formula	system	functional	remark	result
CHNH adsorbed on the Ni(111) surface	-	r2SCAN+rVV10//rev-vdW-DF2	the same calculation in rev-vdW-DF2 missed its lab check	formation energy E<sub>f</sub> with respect to gaseous CH<sub>4</sub>, NH<sub>3</sub> and H<sub>2</sub> 1.35 eV
polar-face SiO<sub>2</sub>/4H-SiC structure with one Si atom near the interface replaced by C	0.8 Å into the 4H-SiC from interface 1, the Si face, (0001), of 4H-SiC against SiO2, at a site bonded to 3 C + 1 O, Fermi level at the VBM of 4H-SiC, against graphite and Si	r²SCAN	one site in one model; not checked against measurements	defect formation energy in charge state 0 4.91 eV; defect formation energy in charge state -1 7.28 eV
N vacancy near the interface of a SiO<sub>2</sub> layer on top of Si<sub>3</sub>N<sub>4</sub>	5.8 Å into the amorphous Si3N4 from interface 1, at a site bonded to 3 Si, Fermi level at the VBM of amorphous Si3N4, against N2 molecules	HISS	one site in one model; includes a wider rearrangement of the stack; the carrier is trapped on other atoms nearby; not converged with the cell's size; not checked against measurements	defect formation energy in charge state +2 1.29 eV
CHCCHCHC adsorbed on Si-terminated NbSi2(10-12)	-	r2SCAN+rVV10//rev-vdW-DF2	the same calculation in rev-vdW-DF2 missed its lab check	E<sub>f</sub> (vs. CH<sub>4</sub>(g), H<sub>2</sub>(g)) 6.03 eV